First-principles data

monoclinic ordered GaSe₀.₇₅S₀.₂₅ [No. 8], 44% unlike-species pairs, Cm ordering; rVV10; energy relative to the Cm order with 39% unlike pairs: -1.172 meV/atom
Sr2Mg2ZnHg3Si4 [Cm], Cm order with 50% unlike pairs; PBEsol; energy relative to the Cm order with 39% unlike pairs: 1.876 meV/atom